First-principles data

We ran DFT-HSE06 on Na2LiAlP2 (Cmce) and found that its high-frequency dielectric constant ε∞ is 6.07, its refractive index is 2.46, its double refraction is 0.246, its electronic zero-frequency reflectivity R(0) is 0.179 and its electronic contribution to the polarizability is 16.9 Å³ per formula unit.
We ran DFT-HSE06 on Ca2ZnSbP (P21/m) and found that its high-frequency dielectric constant ε∞ is 9.00, its refractive index is 3.00, its double refraction is 0.449, its electronic zero-frequency reflectivity R(0) is 0.250 and its electronic contribution to the polarizability is 22.8 Å³ per formula unit.
When MgTiO(BO3) (P21/c) is calculated with DFT-HSE06, the high-frequency dielectric constant ε∞ is 3.36, the refractive index is 1.83, the double refraction is 0.056, the electronic zero-frequency reflectivity R(0) is 0.086 and the electronic contribution to the polarizability is 7.29 Å³ per formula unit.
We ran DFT-HSE06 on Ba5As2O2 (Ima2) and found that its high-frequency dielectric constant ε∞ is 6.23, its refractive index is 2.50, its double refraction is 0.087, its electronic zero-frequency reflectivity R(0) is 0.183 and its electronic contribution to the polarizability is 43.3 Å³ per formula unit.
We ran DFT-HSE06 on K2YF5 (Pnma) and found that its high-frequency dielectric constant ε∞ is 2.05, its refractive index is 1.43, its double refraction is 0.012, its electronic zero-frequency reflectivity R(0) is 0.031 and its electronic contribution to the polarizability is 7.88 Å³ per formula unit.
We ran DFT-r2SCAN on Ga2GeO4F2 (Pnma) and found that its high-frequency dielectric constant ε∞ is 3.14, its ionic part of the relative permittivity is 5.09, its refractive index is 1.77, its double refraction is 0.023, its electronic zero-frequency reflectivity R(0) is 0.077 and its electronic contribution to the polarizability is 9.76 Å³ per formula unit.
When AuRu2O3F6 (Cm) is calculated with DFT-HSE06, the high-frequency dielectric constant ε∞ is 6.94, the refractive index is 2.63, the double refraction is 1.010, the electronic zero-frequency reflectivity R(0) is 0.202 and the electronic contribution to the polarizability is 27.7 Å³ per formula unit.
When BaCaSn (Pnma) is calculated with DFT-r2SCAN, the high-frequency dielectric constant ε∞ is 14.2, the ionic part of the relative permittivity is 11.9, the refractive index is 3.76, the double refraction is 0.168, the electronic zero-frequency reflectivity R(0) is 0.336 and the electronic contribution to the polarizability is 22.2 Å³ per formula unit.
We ran DFT-HSE06 on Nb2MoO8 (P1) and found that its high-frequency dielectric constant ε∞ is 4.48, its refractive index is 2.12, its double refraction is 0.160, its electronic zero-frequency reflectivity R(0) is 0.128 and its electronic contribution to the polarizability is 19.9 Å³ per formula unit.
We ran DFT-r2SCAN on HoBi2O4Cl (P4/mmm) and found that its high-frequency dielectric constant ε∞ is 5.07, its ionic part of the relative permittivity is 18.7, its refractive index is 2.25, its double refraction is 0.143, its electronic zero-frequency reflectivity R(0) is 0.148 and its electronic contribution to the polarizability is 18.3 Å³ per formula unit.
When InCrVF6 (P312) is calculated with DFT-HSE06, the high-frequency dielectric constant ε∞ is 2.62, the refractive index is 1.62, the double refraction is 0.026, the electronic zero-frequency reflectivity R(0) is 0.056 and the electronic contribution to the polarizability is 12.3 Å³ per formula unit.
When Dy2OS2 (P21/c) is calculated with DFT-HSE06, the high-frequency dielectric constant ε∞ is 5.54, the refractive index is 2.35, the double refraction is 0.082, the electronic zero-frequency reflectivity R(0) is 0.163 and the electronic contribution to the polarizability is 13.8 Å³ per formula unit.
When Ca5VO6 (C2/m) is calculated with DFT-HSE06, the high-frequency dielectric constant ε∞ is 3.65, the refractive index is 1.91, the double refraction is 0.005, the electronic zero-frequency reflectivity R(0) is 0.098 and the electronic contribution to the polarizability is 17.5 Å³ per formula unit.
We ran DFT-HSE06 on Sr2FeOsO6 (Fm-3m) and found that its high-frequency dielectric constant ε∞ is 5.88, its refractive index is 2.43, its double refraction is 0.000, its electronic zero-frequency reflectivity R(0) is 0.173 and its electronic contribution to the polarizability is 18.1 Å³ per formula unit.
We ran r2SCAN+U and HSE06 on Mn2TiSnO6 (R3) and found that its high-frequency dielectric constant ε∞ is 4.70, its ionic part of the relative permittivity is 18.0, its refractive index is 2.17, its double refraction is 0.053, its electronic zero-frequency reflectivity R(0) is 0.136 and its electronic contribution to the polarizability is 14.8 Å³ per formula unit.
We ran DFT-r2SCAN on Ca5TiN4F2 (Amm2) and found that its high-frequency dielectric constant ε∞ is 4.55, its ionic part of the relative permittivity is 7.14, its refractive index is 2.13, its double refraction is 0.081, its electronic zero-frequency reflectivity R(0) is 0.131 and its electronic contribution to the polarizability is 24.2 Å³ per formula unit.
When BaCdAsF (P4/nmm) is calculated with DFT-HSE06, the high-frequency dielectric constant ε∞ is 6.90, the refractive index is 2.63, the double refraction is 0.636, the electronic zero-frequency reflectivity R(0) is 0.201 and the electronic contribution to the polarizability is 14.9 Å³ per formula unit.
We ran DFT-r2SCAN on InAs3O9 (Cc) and found that its high-frequency dielectric constant ε∞ is 3.02, its ionic part of the relative permittivity is 3.66, its refractive index is 1.74, its double refraction is 0.029, its electronic zero-frequency reflectivity R(0) is 0.072 and its electronic contribution to the polarizability is 18.3 Å³ per formula unit.
We ran r2SCAN and r2SCAN+rVV10 on BaAgP (P63/mmc) and found that its high-frequency dielectric constant ε∞ is 10.8, its ionic part of the relative permittivity is 10.2, its refractive index is 3.28, its double refraction is 0.699, its electronic zero-frequency reflectivity R(0) is 0.284 and its electronic contribution to the polarizability is 14.1 Å³ per formula unit.
We ran DFT-r2SCAN on ZnGeAsP (Cc) and found that its high-frequency dielectric constant ε∞ is 11.8, its ionic part of the relative permittivity is 1.63, its refractive index is 3.44, its double refraction is 0.070, its electronic zero-frequency reflectivity R(0) is 0.302 and its electronic contribution to the polarizability is 15.8 Å³ per formula unit.
When Li6PS5I (Cc) is calculated with DFT-HSE06, the high-frequency dielectric constant ε∞ is 3.72, the refractive index is 1.93, the double refraction is 0.016, the electronic zero-frequency reflectivity R(0) is 0.101 and the electronic contribution to the polarizability is 29.7 Å³ per formula unit.
When K3NaMo2O8 (P-3m1) is calculated with DFT-HSE06, the high-frequency dielectric constant ε∞ is 2.59, the refractive index is 1.61, the double refraction is 0.029, the electronic zero-frequency reflectivity R(0) is 0.055 and the electronic contribution to the polarizability is 19.6 Å³ per formula unit.
When K5Na(S2O6)2Cl2 (P4/mnc) is calculated with DFT-r2SCAN (remark: has imaginary modes), the high-frequency dielectric constant ε∞ is 2.34, the refractive index is 1.53, the double refraction is 0.017, the electronic zero-frequency reflectivity R(0) is 0.044, the electronic contribution to the polarizability is 30.8 Å³ per formula unit and the wavenumber of the highest-lying longitudinal polar phonon is 1272 cm-1.
When Ba4AlSbO8 (Cmmm) is calculated with DFT-r2SCAN, the high-frequency dielectric constant ε∞ is 3.91, the ionic part of the relative permittivity is 14.1, the refractive index is 1.98, the double refraction is 0.006, the electronic zero-frequency reflectivity R(0) is 0.108 and the electronic contribution to the polarizability is 25.3 Å³ per formula unit.
When Ge2SeS (Pmc21) is calculated with r2SCAN and r2SCAN+rVV10, the high-frequency dielectric constant ε∞ is 11.8, the ionic part of the relative permittivity is 7.57, the refractive index is 3.44, the double refraction is 0.124, the electronic zero-frequency reflectivity R(0) is 0.302 and the electronic contribution to the polarizability is 16.7 Å³ per formula unit.
When Cu4Ga3AlSe8 (P1) is calculated with DFT-HSE06, the high-frequency dielectric constant ε∞ is 7.35, the refractive index is 2.71, the double refraction is 0.006, the electronic zero-frequency reflectivity R(0) is 0.213 and the electronic contribution to the polarizability is 56.5 Å³ per formula unit.
When potassium neodymium double tungstate (KNdW2O8) (C2/m) is calculated with DFT-HSE06, the high-frequency dielectric constant ε∞ is 3.67, the refractive index is 1.92, the double refraction is 0.061, the electronic zero-frequency reflectivity R(0) is 0.099 and the electronic contribution to the polarizability is 18.8 Å³ per formula unit. Experiment gives KNdW2O8 (C2/c) a refractive index of 1.857 (at 589 nm).
When KLi6IrO6 (R-3m) is calculated with r2SCAN and HSE06, the high-frequency dielectric constant ε∞ is 3.73, the ionic part of the relative permittivity is 6.11, the refractive index is 1.93, the double refraction is 0.029, the electronic zero-frequency reflectivity R(0) is 0.101 and the electronic contribution to the polarizability is 15.5 Å³ per formula unit.
When Cu6Zn3As4S12 (R3) is calculated with DFT-r2SCAN, the high-frequency dielectric constant ε∞ is 9.63, the ionic part of the relative permittivity is 2.58, the refractive index is 3.10, the double refraction is 0.040, the electronic zero-frequency reflectivity R(0) is 0.263 and the electronic contribution to the polarizability is 84.3 Å³ per formula unit.
We ran DFT-r2SCAN on Cs2Ba2(CO3)3 (I213) and found that its high-frequency dielectric constant ε∞ is 2.65, its ionic part of the relative permittivity is 5.21, its refractive index is 1.63, its double refraction is 0.000, its electronic zero-frequency reflectivity R(0) is 0.057 and its electronic contribution to the polarizability is 23.6 Å³ per formula unit.
When M'-holmium orthotantalate is calculated with DFT-HSE06, the high-frequency dielectric constant ε∞ is 4.11, the refractive index is 2.03, the double refraction is 0.084, the electronic zero-frequency reflectivity R(0) is 0.115 and the electronic contribution to the polarizability is 8.81 Å³ per formula unit.
When KMoO(PO4)Cl (P4/nmm) is calculated with DFT-HSE06, the high-frequency dielectric constant ε∞ is 2.81, the refractive index is 1.68, the double refraction is 0.054, the electronic zero-frequency reflectivity R(0) is 0.064 and the electronic contribution to the polarizability is 13.8 Å³ per formula unit.